formula & symmetry & functional & remark & mixing energy relative to La$_{6}$SbBi$_{5}$ and La$_{6}$SbAs$_{5}$ in the C2/m structure [meV/atom] \\
\hline
monoclinic ordered La$_{3}$Sb$_{0.5}$As$_{1.5}$Bi & C2 & vdW-DF2 & doubtful: it includes the strain energy of another functional's geometry & 25.29 \\